At the PBEsol level, the yttrium indium nitride YInN₂ [P4/mmm, no. 123] shows an energy of formation of -0.80 eV per atom.
At the r2SCAN level, a two-dimensional crystal of Sn₂HfTe₄Se₂ shows an energy of formation of -0.49 eV per atom.
At the WC level, B₂NAs [P4̄m2, no. 115] shows an energy of formation of 0.03 eV per atom.
According to LDA, Bi₃As₅O₁₂ [P1, no. 1] has an energy of formation of -1.22 eV per atom.
According to PBE, the tin tungsten oxide SnWO₅ [Pmma, no. 51] (remark: doubtful: it includes the strain energy of another functional's geometry) has an energy of formation of -1.67 eV per atom.
According to PBE, WGeSi [I4mm, no. 107] (remark: doubtful: it includes the strain energy of another functional's geometry) has an energy of formation of -0.09 eV per atom.
According to PBE, the scandium lead tantalum sulfide ScPb₂TaS₆ [Fm3̄m, no. 225] has an energy of formation of -0.80 eV per atom.
At the PET-MAD-S 1.6 (machine-learned potential) level, the magnesium lead zinc telluride Mg₂PbZn₃Te₆ [P3m1, no. 156] shows an energy of formation of -0.68 eV per atom.
According to PET-OMat-S (machine-learned potential), the yttrium nickel silicide YNiSi₃ [Cmmm, no. 65] has an energy of formation of -0.69 eV per atom.
According to PBEsol, Ru₆GaSn intermetallic [P6̄m2, no. 187] has an energy of formation of 0.16 eV per atom.
At the LDA level, the copper vanadium sulfide CuVS₂ [P3̄m1, no. 164] (remark: not the ground state; doubtful: it includes the strain energy of another functional's geometry) shows an energy of formation of -0.71 eV per atom.
At the r2SCAN level, the indium gallium aluminum phosphide InGaAlP₃ [Imm2, no. 44] (remark: doubtful: it includes the strain energy of another functional's geometry) shows an energy of formation of -0.52 eV per atom.
At the RPBE level, Heusler NbRu₂Al shows an energy of formation of -0.64 eV per atom.
At the PBE level, Mg₂PrNi₉ intermetallic [R3̄m, no. 166] shows an energy of formation of -0.24 eV per atom.
According to PBE+U, AgMnF3 [R-3] has an energy of formation of -2.24 eV per atom.
According to optB88-vdW, CoIr₂NiAl₄ intermetallic [I4mm, no. 107] (remark: doubtful: it includes the strain energy of another functional's geometry) has an energy of formation of -0.78 eV per atom.
At the r2SCAN level, LaPdInO4 [I4mm] (remark: doubtful: it includes the strain energy of another functional's geometry) shows an energy of formation of -1.98 eV per atom.
According to WC, the yttrium hafnium titanium oxide Y₂HfTiO₇ [C2/m, no. 12] (C2/m configuration, 0% heteroatomic pairs) has an energy of formation of -3.63 eV per atom.
According to r²SCAN+D3(BJ), Zr₂SSe₃ [P3̄m1, no. 164] has an energy of formation of -1.47 eV per atom.
At the PET-MAD-S 1.6 (machine-learned potential) level, Al2B4N3P3 [P3m1] (remark: doubtful: it includes the strain energy of another functional's geometry) shows an energy of formation of 0.00 eV per atom.
According to PBEsol, Ga₂Al₃P₄As [R3m, no. 160] has an energy of formation of -0.47 eV per atom.
According to revPBE, Co₂Ni₂GeSi₃ [Pm, no. 6] (remark: doubtful: it includes the strain energy of another functional's geometry) has an energy of formation of -0.38 eV per atom.
At the PBE level, the terbium yttrium cobalt silicide TbY₃Co₄Si₄ [P4mm, no. 99] shows an energy of formation of -0.76 eV per atom.
At the rev-vdW-DF2 level, GaCN₂ [P6₃/mmc, no. 194] (remark: doubtful: it includes the strain energy of another functional's geometry) shows an energy of formation of 0.10 eV per atom.
At the PET-MAD-S 1.6 (machine-learned potential) level, NbW₂Ga₆ intermetallic [C222, no. 21] shows an energy of formation of -0.02 eV per atom.
At the PBEsol level, the ruthenium iron sulfide RuFeS₄ [P2/m, no. 10] shows an energy of formation of -0.66 eV per atom.
At the SevenNet-0 (machine-learned potential) level, Th₃Au₄ intermetallic [R3̄, no. 148] shows an energy of formation of -0.70 eV per atom.
At the PBEsol level, the lead titanium tin oxide Pb₂TiSnO₆ [I4mm, no. 107] shows an energy of formation of -1.90 eV per atom.
According to r2SCAN, the magnesium zinc oxide Mg₃ZnO₄ [Cmmm, no. 65] (remark: doubtful: it includes the strain energy of another functional's geometry) has an energy of formation of -2.67 eV per atom.
According to PET-OMat-S (machine-learned potential), ScTaTi4 [F-43m] has an energy of formation of 0.26 eV per atom.
At the PET-OMat-S (machine-learned potential) level, a two-dimensional crystal of niobium molybdenum sulfide NbMoS₄ shows an energy of formation of -0.96 eV per atom.
According to SevenNet-l3i5 (machine-learned potential), AlB3N3P [P3m1] (remark: doubtful: it includes the strain energy of another functional's geometry) has an energy of formation of -0.15 eV per atom.